{"compound": "the reaction SiH3Cl* → SiH3* + Cl* on Co/Si-terminated CoSi(100) precovered with 1.9 (Cp) per nm²", "system": "1.56 nm² cell", "method": "optB88-vdW//rev-vdW-DF2", "remark": "the same calculation in rev-vdW-DF2 missed its lab check on clean surfaces' barriers; the barrier may be too high, as the path starts above the reactants' lowest state", "reverse activation barrier from the separately adsorbed products [eV]": 0.60, "energy of the transition state relative to the gas-phase reactant [eV]": -1.07}